{"compound": "Na2Mn(PO4)F", "space_group": "P2_1/c, no. 14", "method": "r2SCAN+U", "m_e*[010] [mₑ]": 0.48, "m_e* (⊥ ab) [mₑ]": 0.52, "m_e*[100] [mₑ]": 0.53}
{"compound": "CsInVCl6", "space_group": "P312, no. 149", "method": "r2SCAN+U+rVV10", "electron effective mass in the ab plane [mₑ]": 1.2, "conduction-band effective mass along c [mₑ]": 1.1}
{"compound": "NaEuTi2O6", "space_group": "Pmn2_1, no. 31", "method": "r2SCAN", "m_e*[010] [mₑ]": 6.8, "conduction-band effective mass along c [mₑ]": 8.8, "m_e*[100] [mₑ]": 27}
{"compound": "FeAlTeO6", "space_group": "P-31c, no. 163", "method": "r2SCAN+U", "electron effective mass in the ab plane [mₑ]": 4.4, "conduction-band effective mass along c [mₑ]": 44}
{"compound": "Ag2BiF5", "space_group": "Pnma, no. 62", "method": "r2SCAN", "m_e*[010] [mₑ]": 0.87, "m_e*[100] [mₑ]": 2.7, "conduction-band effective mass along c [mₑ]": 6.2}
{"compound": "KNaGa2Cl8", "space_group": "R-3", "method": "r2SCAN+rVV10", "electron effective mass in the ab plane [mₑ]": 0.54, "conduction-band effective mass along c [mₑ]": 0.67}
{"compound": "K2PO2N", "space_group": "Cmcm, no. 63", "method": "r2SCAN", "m_e*[100] [mₑ]": 0.46, "m_e*[010] [mₑ]": 0.53, "conduction-band effective mass along c [mₑ]": 0.62}
{"compound": "Li3As11", "space_group": "Cm, no. 8", "method": "r2SCAN", "effective electron mass at 2° to the a direction [mₑ]": 0.27, "effective mass of electrons at an angle of 2° to the normal of the ab plane [mₑ]": 0.28, "m_e*[010] [mₑ]": 0.41}
{"compound": "Ca2TiVO6", "space_group": "P21/c", "method": "r2SCAN+U", "m_e*[010] [mₑ]": 0.57, "m_e*[100] [mₑ]": 0.80, "m_e* (⊥ ab) [mₑ]": 19}
{"compound": "Ag2Ga2TeS3", "space_group": "C2, no. 5", "method": "r2SCAN", "effective electron mass at 20° to the a* axis [mₑ]": 0.15, "m_e*[010] [mₑ]": 0.17, "electron effective mass at 20° from the c axis [mₑ]": 0.18}
{"compound": "Li2PdF6", "space_group": "P4_2/mnm, no. 136", "method": "r2SCAN", "electron effective mass in the ab plane [mₑ]": 1.8}
{"compound": "C16H14N2O4Pb", "space_group": "C2/c, no. 15", "method": "r2SCAN+rVV10", "electron m* at 17° relative to [10−1] [mₑ]": 3.4, "electron m* at 9° relative to [101] [mₑ]": 4.8}
{"compound": "BaCoP2O7", "space_group": "P2_1/c, no. 14", "method": "r2SCAN+U", "m_e*[100] [mₑ]": 40}
{"compound": "C5H5N3O", "space_group": "P2_1/c, no. 14", "method": "r2SCAN+rVV10", "m_e*[010] [mₑ]": 1.0, "effective electron mass at 3° to the a direction [mₑ]": 1.5, "effective mass of electrons at an angle of 3° to the normal of the ab plane [mₑ]": 2.3}
{"compound": "Ge2TeI2", "space_group": "R-3m", "method": "r2SCAN+rVV10", "electron effective mass in the ab plane [mₑ]": 0.43, "conduction-band effective mass along c [mₑ]": 3.1}
{"compound": "RbPrW2O8", "space_group": "C2/c, no. 15", "method": "r2SCAN", "electron m* at 5° relative to [10−1] [mₑ]": 3.2, "electron m* at 20° relative to [101] [mₑ]": 3.6, "m_e*[010] [mₑ]": 9.2}
{"compound": "Mg3BiSb", "space_group": "P-1", "method": "r2SCAN+rVV10", "effective electron mass at 5° to the a direction [mₑ]": 0.27, "electron effective mass at 5° from the c axis [mₑ]": 0.31, "electron effective mass m* along a direction tilted 2° from the reciprocal axis b* [mₑ]": 0.79}
{"compound": "Cd(NO3)(OH)", "space_group": "P2_1/c, no. 14", "method": "r2SCAN", "effective electron mass at 4° to the a* axis [mₑ]": 0.81, "electron effective mass at 4° from the c axis [mₑ]": 3.1, "m_e*[010] [mₑ]": 3.5}
{"compound": "Na2Sc2VO6", "space_group": "C2/m, no. 12", "method": "r2SCAN+U", "electron effective mass at 9° from the c axis [mₑ]": 11, "effective electron mass at 9° to the a* axis [mₑ]": 16, "m_e*[010] [mₑ]": 22}
{"compound": "GaAlSeS", "space_group": "P3m1", "method": "r2SCAN+rVV10", "electron effective mass in the ab plane [mₑ]": 0.56, "conduction-band effective mass along c [mₑ]": 0.57}
{"compound": "Li2PbUCl8", "space_group": "P-1, no. 2", "method": "r2SCAN+U", "electron effective mass at 6° from the c axis [mₑ]": 21}
{"compound": "C4H6MnO6", "space_group": "P2_12_12_1, no. 19", "method": "r2SCAN+U+rVV10", "conduction-band effective mass along c [mₑ]": 7.0, "m_e*[100] [mₑ]": 19}
{"compound": "K2Se2S", "space_group": "Cmc2_1, no. 36", "method": "r2SCAN+rVV10", "m_e*[100] [mₑ]": 0.24, "conduction-band effective mass along c [mₑ]": 0.66, "m_e*[010] [mₑ]": 4.2}
{"compound": "Ba3In2O5Se", "space_group": "P4/mmm, no. 123", "method": "r2SCAN", "electron effective mass in the ab plane [mₑ]": 0.24, "conduction-band effective mass along c [mₑ]": 0.22}